{"formula": "SiH2I2 on Ru/Si-terminated RuSi(110) (CsCl type) with 12.3 O/nm² precoverage", "case": "slab cell with a surface area of 0.97 nm²", "xc": "r2SCAN+rVV10//rev-vdW-DF2", "remark": "the same calculation in rev-vdW-DF2 missed its lab check on clean surfaces; the surface itself rearranges; the layer rearranges into a lower form than its reference; it may split as it lands; the search may have missed a lower arrangement of the layer; may include a further rebuilding of the surface", "adsorption energy E_ads (negative = bound) [eV]": -0.67}
{"formula": "H(ads) on tetragonal WSi2(112) with Si termination and 8.0 Cl(ads) per nm² already present", "case": "slab cell with a surface area of 1.24 nm²", "xc": "RPBE//rev-vdW-DF2", "remark": "the same calculation in rev-vdW-DF2 missed its lab check on clean surfaces; the surface itself rearranges; the layer rearranges into a lower form than its reference; may include a further rebuilding of the surface", "ΔE_form, H2(g) reference [eV]": 0.29, "change in adsorbate binding energy from the clean surface (positive = weakened, negative = strengthened) [eV]": 0.82}